Calculated properties

At the r²SCAN level, the (110) facet of Ta5Ru3 [P4/mmm] (slab thickness = 11.2 Å) shows a surface energy per unit area of 2.49 J/m².

At the r²SCAN level, the (100) facet of MgZn5O6 [C2/m] (slab thickness = 12.8 Å) shows a conduction band minimum below the vacuum level of 3.57 eV.